Computed values

crystal; space group; case; method; remark; result
In2Sb4Te9; Cm, No. 8; 2D slab, number of layers: 1; HLE17; doubtful; conduction band minimum below the vacuum level 5.60 eV
SnCuPt4; C2/m, No. 12; (1 0 0) surface plane, 4.4 Å thick film; BEEF-vdW; -; work function 5.25 eV